Calculated properties

crystal  space group  theory  remark  heat of formation [eV atom⁻¹]
MnPt$_{2}$Al  No. 123  HSE  not the ground state; doubtful: it includes the strain energy of another functional's geometry  -1.02
Bi4SeTe5  C2/m  LDA  doubtful: it includes the strain energy of another functional's geometry  -0.14
NbV$_{2}$Mo  No. 123  HSE  doubtful: it includes the strain energy of another functional's geometry  -0.03
Al$_{2}$AsSb  No. 166  LDA  doubtful: it includes the strain energy of another functional's geometry  -0.13
Ti$_{3}$Ir  No. 71  LDA  doubtful: it includes the strain energy of another functional's geometry  -0.60
TaMo$_{5}$  No. 164  MS0  doubtful: it includes the strain energy of another functional's geometry  -0.09
AgZn2Ga  R3m  rMS-RPBEl  -  -0.01
CsPbAs  No. 160  PET-OMAD-S+D3(BJ) (machine-learned potential)  -  -0.34
Cs₂CeI₆  P-3m1, no. 164  SevenNet-l3i5 (machine-learned potential)  -  -1.52
Sc2SbSe  P-6m2  PET-OMat-S (machine-learned potential)  -  -1.25
MgYRh  No. 189  GGA-PBEsol  -  -0.60
La2Sc4Ge3O2  I4/mmm  HSE  doubtful: it includes the strain energy of another functional's geometry  -1.77
La3RhIn4  Im-3m  HSE  doubtful: it includes the strain energy of another functional's geometry  -0.29
CsAgTeS$_{3}$  No. 14  MACE-MPA-0 (machine-learned potential)  -  -0.44
Pt$_{4}$Pd$_{5}$Ge$_{4}$  No. 87  GGA-PBEsol  -  -0.45
Ni$_{2}$Fe$_{2}$CoPd$_{2}$  No. 6  HSE  doubtful: it includes the strain energy of another functional's geometry  -0.12